1. calcium thiosilicate [P21]: r2SCAN elastic tensor component C11 87.1 GPa, elastic tensor component C12 23.5 GPa, elastic tensor component C13 28.5 GPa, elastic tensor component C22 75.7 GPa, elastic tensor component C23 20.9 GPa, elastic tensor component C33 82.1 GPa
2. Ta4W3Pd [Pmmm]: r2SCAN elastic tensor component C44 105 GPa, elastic tensor component C55 75.2 GPa, elastic tensor component C66 84.7 GPa